Simulation summary

formula  symmetry  theory  interband ε2 at 3 eV  interband ε2 at 5 eV
Zr2PtBe2  P4/mbm  r2SCAN meta-GGA  11  10
La4ZnIn3  P4/mmm  r2SCAN meta-GGA  10  5.9